[r2SCAN+U+rVV10] Mn(O2)(OH)2·4H2O (space group C2/c, no. 15): average volume per atom = 8 Å³ per atom
[DFT-r2SCAN] SrCo2NbN3 (space group P4/nmm): average volume per atom = 12 Å³ per atom